Calculated properties

compound  system  method  remark  result
single-layer GaInSe₂Te with the α-In₂Se₃ structure, layer sequence Se–Ga–Te–In–Se from the bottom  initialized polar with the tetrahedrally coordinated metal underneath the octahedrally coordinated one, then relaxed  PBEsol with spin-orbit coupling  not checked against measurements; rough, as the gap is nearly or fully closed  calculated band gap 0.04 eV
silicon-doped wurtzite AlN (6.25% of the cation sites) with 2.08% compensating cation vacancies  ε = -2% (biaxial), (0001) film, Al₄₄Si₃N₄₈ SQS supercell, collective wurtzite-to-wurtzite inversion via the layered-hexagonal geometry  HSE06 on r2SCAN+rVV10 geometries  -  calculated band gap (at the transition state) 4.71 eV